{"formula": "orthorhombic ordered Hf₀.₅Zr₀.₅Ge", "sg": "Pmc2₁", "xc": "HISS", "density of states within about 0.2 eV of the Fermi energy [states/eV per atom]": 0.148}
{"formula": "(100)-oriented orthorhombic ordered W₀.₇₅Mo₀.₂₅C surface", "sg": "Imm2", "case": "film 7.2 angstroms in thickness", "xc": "DFT (PBEsol)", "remark": "doubtful", "density of states within about 0.2 eV of the Fermi energy [states/eV per atom]": 0.376}
{"formula": "(001)-oriented tetragonal Ni₄ScAs₂ surface", "sg": "P4₂/mnm", "case": "film 5.6 angstroms in thickness", "xc": "r2SCAN meta-GGA", "density of states within about 0.2 eV of the Fermi energy [states/eV per atom]": 0.928}
{"formula": "(110)-oriented tetragonal Ga₂ZnIr₃ surface", "sg": "P4/mmm", "case": "film 4.3 angstroms in thickness", "xc": "DFT (PBEsol)", "density of states within about 0.2 eV of the Fermi energy [states/eV per atom]": 1.167}
{"formula": "(112̄0)-oriented rhombohedral Sc₂PBi surface", "sg": "R3m", "case": "film 7.4 angstroms in thickness", "xc": "HSE06 hybrid DFT", "density of states within about 0.2 eV of the Fermi energy [states/eV per atom]": 0.394}
{"formula": "monoclinic BiAuPtBaSb", "sg": "P2₁/m", "xc": "MVS", "density of states within about 0.2 eV of the Fermi energy [states/eV per atom]": 0.344}
{"formula": "Hf3ZrC2Sn2", "sg": "P3m1", "case": "(11-20) surface, 5.0 Å film", "xc": "r2SCAN meta-GGA", "remark": "doubtful", "density of states within about 0.2 eV of the Fermi energy [states/eV per atom]": 0.572}
{"formula": "tetragonal ScLa₂Mg₅", "sg": "I4/mmm", "xc": "SCAN+rVV10", "density of states within about 0.2 eV of the Fermi energy [states/eV per atom]": 0.888}